First-principles data

BiGeSbO6 [P312, #149] / DFT-r2SCAN / strongest infrared line 388 cm-1 / strongest infrared line's intensity 2749 km/mol / total infrared intensity 8729 km/mol / highest polar longitudinal frequency 709 cm-1
AgCoF3 [P-1, #2] / r2SCAN+U and HSE06 / strongest infrared line 369 cm-1 / strongest infrared line's intensity 277 km/mol / total infrared intensity 1001 km/mol / highest polar longitudinal frequency 472 cm-1
WTeSe [P-6m2, #187] / r2SCAN+rVV10 and r2SCAN / strongest infrared line 202 cm-1 / strongest infrared line's intensity 63.4 km/mol / total infrared intensity 82.3 km/mol / highest polar longitudinal frequency 297 cm-1
CaPt3O6 [Cmmm, #65] / DFT-r2SCAN / strongest infrared line 592 cm-1 / strongest infrared line's intensity 1557 km/mol / total infrared intensity 4361 km/mol / highest polar longitudinal frequency 685 cm-1
BiTa7O19 [P6_322, #182] / DFT-r2SCAN / strongest infrared line 485 cm-1 / strongest infrared line's intensity 8035 km/mol / total infrared intensity 49038 km/mol / highest polar longitudinal frequency 996 cm-1
RbFeCr2O8 [Pnma, #62] / r2SCAN+U and HSE06 / strongest infrared line 849 cm-1 / strongest infrared line's intensity 3027 km/mol / total infrared intensity 11167 km/mol / highest polar longitudinal frequency 1064 cm-1
molybdenum trioxide [R3c, #161] / DFT-r2SCAN / strongest infrared line 690 cm-1 / strongest infrared line's intensity 4656 km/mol / total infrared intensity 7472 km/mol / highest polar longitudinal frequency 966 cm-1
Na3Gd(CO3)3 [Ama2, #40] / r2SCAN and HSE06 / strongest infrared line 1473 cm-1 / strongest infrared line's intensity 2800 km/mol / total infrared intensity 10462 km/mol / highest polar longitudinal frequency 1607 cm-1
perovskite thulium orthochromite / r2SCAN+U and HSE06 / strongest infrared line 486 cm-1 / strongest infrared line's intensity 591 km/mol / total infrared intensity 4243 km/mol / highest polar longitudinal frequency 738 cm-1
antifluorite K2Se [Fm-3m] / r2SCAN+rVV10 and r2SCAN / strongest infrared line 130 cm-1 / strongest infrared line's intensity 267 km/mol / total infrared intensity 267 km/mol / highest polar longitudinal frequency 173 cm-1
Cs2Au2Se3 [C2/c, #15] / r2SCAN+rVV10 and r2SCAN / strongest infrared line 229 cm-1 / strongest infrared line's intensity 54.9 km/mol / total infrared intensity 239 km/mol / highest polar longitudinal frequency 247 cm-1
MgMo2O2(PO4)2 [P1, #1] / r2SCAN+U and HSE06 / strongest infrared line 555 cm-1 / strongest infrared line's intensity 2920 km/mol / total infrared intensity 17749 km/mol / highest polar longitudinal frequency 1209 cm-1
NbSbO5 [C2/c, #15] / DFT-r2SCAN / strongest infrared line 725 cm-1 / strongest infrared line's intensity 3171 km/mol / total infrared intensity 10134 km/mol / highest polar longitudinal frequency 981 cm-1
La2NiO4 [P42/ncm] / PBEsol+U / strongest infrared line 237 cm-1 / strongest infrared line's intensity 1757 km/mol / total infrared intensity 5863 km/mol / highest polar longitudinal frequency 663 cm-1
rock-salt MnO [Fm-3m] / r2SCAN+U and HSE06 / strongest infrared line 256 cm-1 / strongest infrared line's intensity 1375 km/mol / total infrared intensity 1375 km/mol / highest polar longitudinal frequency 543 cm-1; vs observed: zone-centre LO phonon 550 cm⁻¹ (rocksalt, 298 K, IR reflectance)
MgAuF5 [P-1, #2] / DFT-r2SCAN / strongest infrared line 586 cm-1 / strongest infrared line's intensity 364 km/mol / total infrared intensity 1632 km/mol / highest polar longitudinal frequency 673 cm-1
Sb2OS2 [C2/m] / r2SCAN+rVV10 and r2SCAN / strongest infrared line 566 cm-1 / strongest infrared line's intensity 1000 km/mol / total infrared intensity 4738 km/mol / highest polar longitudinal frequency 625 cm-1
As2Te3O11 [P-1, #2] / r2SCAN+rVV10 and r2SCAN / strongest infrared line 748 cm-1 / strongest infrared line's intensity 2674 km/mol / total infrared intensity 15158 km/mol / highest polar longitudinal frequency 893 cm-1
Co2PdRhO6 [R3] / r2SCAN+U and HSE06 / strongest infrared line 610 cm-1 / strongest infrared line's intensity 975 km/mol / total infrared intensity 3762 km/mol / highest polar longitudinal frequency 638 cm-1
BaTa2N4 [Cc] / DFT-r2SCAN / strongest infrared line 723 cm-1 / strongest infrared line's intensity 2334 km/mol / total infrared intensity 11068 km/mol / highest polar longitudinal frequency 972 cm-1
zirconium tungsten molybdate [P3m1, #156] / r2SCAN+rVV10 and r2SCAN / strongest infrared line 756 cm-1 / strongest infrared line's intensity 7702 km/mol / total infrared intensity 14471 km/mol / highest polar longitudinal frequency 1039 cm-1
Ba2CuTeO6 [P-1, #2] / r2SCAN and HSE06 / strongest infrared line 354 cm-1 / strongest infrared line's intensity 833 km/mol / total infrared intensity 6459 km/mol / highest polar longitudinal frequency 720 cm-1
orthorhombic calcium hafnate / DFT-r2SCAN / strongest infrared line 516 cm-1 / strongest infrared line's intensity 556 km/mol / total infrared intensity 5418 km/mol / highest polar longitudinal frequency 718 cm-1
alpha-calcium pentafluoroaluminate / DFT-r2SCAN / strongest infrared line 678 cm-1 / strongest infrared line's intensity 566 km/mol / total infrared intensity 2290 km/mol / highest polar longitudinal frequency 800 cm-1
pyrochlore Er2Mn2O7 / r2SCAN+U and HSE06 / strongest infrared line 450 cm-1 / strongest infrared line's intensity 7456 km/mol / total infrared intensity 12273 km/mol / highest polar longitudinal frequency 714 cm-1
BiNi2ScO6 [R3, #146] / r2SCAN+U and HSE06 / strongest infrared line 392 cm-1 / strongest infrared line's intensity 1437 km/mol / total infrared intensity 7353 km/mol / highest polar longitudinal frequency 650 cm-1
anti-bixbyite magnesium nitride / DFT-r2SCAN / strongest infrared line 484 cm-1 / strongest infrared line's intensity 1935 km/mol / total infrared intensity 3889 km/mol / highest polar longitudinal frequency 677 cm-1
Mg2CdO3 [Cc, #9] / DFT-r2SCAN / strongest infrared line 495 cm-1 / strongest infrared line's intensity 519 km/mol / total infrared intensity 3022 km/mol / highest polar longitudinal frequency 655 cm-1
SrBi2O6 [P-31m, #162] / DFT-r2SCAN / strongest infrared line 440 cm-1 / strongest infrared line's intensity 3025 km/mol / total infrared intensity 5337 km/mol / highest polar longitudinal frequency 583 cm-1
4M-yttrium fluoroselenide / DFT-r2SCAN / strongest infrared line 187 cm-1 / strongest infrared line's intensity 196 km/mol / total infrared intensity 1130 km/mol / highest polar longitudinal frequency 470 cm-1
lanarkite-type dilead molybdate / DFT-r2SCAN / strongest infrared line 809 cm-1 / strongest infrared line's intensity 1519 km/mol / total infrared intensity 6606 km/mol / highest polar longitudinal frequency 917 cm-1
MgRu2O6 [P-31m, #162] / r2SCAN and HSE06 / strongest infrared line 453 cm-1 / strongest infrared line's intensity 8541 km/mol / total infrared intensity 15605 km/mol / highest polar longitudinal frequency 739 cm-1